First-principles data

TaRu2Pt in I-4m2; DFT (r2SCAN); unit cell dimension a: 3.890 Å; unit cell dimension c: 7.832 Å; density ρ: 16.20 g/cm^3; mean nearest-neighbour distance: 2.751 Å
Ta4MoC4 in I4/m; DFT (r2SCAN); unit cell dimension a: 6.939 Å; unit cell dimension c: 4.446 Å; density ρ: 13.46 g/cm^3; mean nearest-neighbour distance: 2.136 Å
SbTeBr in P21/m; r2SCAN+D3(BJ); unit cell dimension a: 7.186 Å; unit-cell edge length b: 4.179 Å; unit cell dimension c: 7.260 Å; density ρ: 5.356 g/cm^3; mean nearest-neighbour distance: 2.975 Å; mean Sb–neighbor distance (6 nearest neighbors): 3.006 Å
L12 TiIr3, at 10 gigapascals; DFT (r2SCAN); unit cell dimension a: 3.814 Å; density ρ: 18.70 g/cm^3; mean nearest-neighbour distance: 2.697 Å; minimum distance from Ti to its nearest neighbors: 2.697 Å; longest center-to-vertex distance in the Ti coordination polyhedron: 2.697 Å; ΔV/V: -2.882 % [experiment: TiIr3 (L1_2, Pm-3m) at ambient pressure: a = 3.847 Å]